Q: What does DFT (r2SCAN) give for Y4AlSe2 (P2_1/m)?
A: The density of states N(E) averaged over approximately E_F ± 0.4 eV is 0.644 states/eV per atom.

Q: What does DFT (r2SCAN) give for the RbGaPH(11-20) surface (P3m1) (slab thickness = 3.9 Å)?
A: The ionization potential (IP) is 3.5 eV.